DFT results

According to PBEsol, quasi-harmonic to first order, Al4Mn3WSi4 [P4/nmm, tetragonal] has an orientationally averaged linear TEC α at room temperature (GGA-PBEsol) of 8.3 10⁻⁶/K, a mean linear CTE (300–1000 K, PBEsol) of 9.4 10⁻⁶/K, an average Grüneisen parameter at room temperature (PBEsol) of 1.58 and a thermal pressure coefficient αK_T at room temperature (PBEsol) of 4.38 MPa/K.

According to PBEsol, quasi-harmonic to first order, GaCo8Mn8Ti15 [F-43m, cubic] has an orientationally averaged linear TEC α at room temperature (GGA-PBEsol) of 7.9 10⁻⁶/K, a mean linear CTE (300–1000 K, PBEsol) of 8.6 10⁻⁶/K, an average Grüneisen parameter at room temperature (PBEsol) of 1.58 and a thermal pressure coefficient αK_T at room temperature (PBEsol) of 4.74 MPa/K.